Simulation summary

Within r²SCAN+rVV10, the reaction O-H* + RuCp2 → O-Ru(C5H5)* + CpH (RuCp2 = bis(cyclopentadienyl)ruthenium) on dried a-SiO2 substrate with strained Si exposed at the surface and free OH at 1.4 groups/nm² (A = 1.45 nm² per cell) (remark: one patch of a glass that a learned potential made; the slab has a lower form) is found to have a d(Ru–O) of the new bond in the product of 1.93 Å.
Within transition-state theory on rev-vdW-DF2//r²SCAN+rVV10, MoO2Cl2 adsorbed on a full inhibitor layer of 1,2-ethanedithiol (bound by ethanedithiol → C2H5S2* + ½ H2; 3.4 per nm²), less one molecule per cell, on bare TiN(100) (1.78 nm² cell, gas at 10 Pa) (remark: not checked against measurements; the reference layer relaxed to a lower form; with estimated vibrations) is found to have a log10 of the equilibrium fractional coverage of the molecular (non-dissociated) precursor state at 400 °C, ignoring its reactions of 0.0.
The reaction C8H17S* + H* → OctSH at a full inhibitor layer of 1-octanethiol (bound by OctSH + OH* → C8H17S* + H2O; 4.2 per nm²) on amorphous HfO2 with 6.7 OH per nm² (1.19 nm² cell) was studied in transition-state theory on optB88-vdW//r²SCAN+rVV10 (remark: r2SCAN+rVV10 missed its lab check on layers' densities and losses; one patch of a glass that a learned potential made; the loss may only thin the layer), where its log₁₀ of the net reaction rate per surface site (s⁻¹) at 150 °C, side reactions ignored equals -1.4, its log₁₀ of the net reaction rate per surface site (s⁻¹) at 250 °C, side reactions ignored equals 2.7, its log₁₀ of the net reaction rate per surface site (s⁻¹) at 350 °C, side reactions ignored equals 5.5 and its log₁₀ of the net reaction rate per surface site (s⁻¹) at 450 °C, side reactions ignored equals 7.5.
Tetraisopropoxohafnium adsorbed on a full inhibitor layer of aniline (bound by aniline → C6H6N* + ½ H2; 2.7 per nm²), less one molecule per cell, on pristine W(110) (lateral cell area 1.48 nm², under 10 Pa of gas) was studied in transition-state theory on r²SCAN+rVV10 (remark: not checked against measurements; with estimated vibrations), where its log10 of the equilibrium fractional coverage of the molecular (non-dissociated) precursor state at 250 °C, ignoring its reactions equals -3.9.
The reaction Ru(EtCp)2 → C14H17Ru* + H* (by C-H scission; Ru(EtCp)2 = bis(ethylcyclopentadienyl)ruthenium) at a full inhibitor layer of (diethylamino)trimethylsilane (bound by SiMe3(NEt2) → SiC7H18N* + ½ H2; 1.9 per nm²) on pristine Ru(0001) (lateral cell area 1.57 nm², under 10 Pa of gas) was studied in transition-state theory on rev-vdW-DF2//r²SCAN+rVV10 (remark: not checked against measurements; the inhibitors move aside, over an unknown barrier; with estimated vibrations), where its kB T² d ln k/dT for the reaction from the adsorbed state at 250 °C equals 0.91 eV, its log10(k/s⁻¹) from the adsorbed state at 250 °C equals 4.1, its log10 of the back-reaction rate constant in s⁻¹ at 250 °C equals 6.6 and its log10 of the reactive sticking coefficient at 250 °C equals -9.9.
Tricarbonyl(trimethylenemethane)ruthenium adsorbed on pristine Cu(111) (A = 0.88 nm² per cell) was studied in transition-state theory on r²SCAN+rVV10 (remark: a lower, reacted state exists), where its kB T² d ln k_des/dT for molecular desorption at 250 °C equals 0.67 eV, its log10 of the pre-exponential factor for molecular desorption in s⁻¹ at 250 °C equals 18.4, its base-10 logarithm of the rate constant for desorption of the intact molecule in s⁻¹ at 150 °C equals 10.4, its base-10 logarithm of the rate constant for desorption of the intact molecule in s⁻¹ at 250 °C equals 11.9 and its base-10 logarithm of the rate constant for desorption of the intact molecule in s⁻¹ at 350 °C equals 12.9.